Simulation summary

crystal, symmetry, method, average volume per atom [Å^3/atom]
UFe2P2, I4/mmm, PBE, 13.6
CaFe4B4, "P42/n, no. 86", PBE, 10.4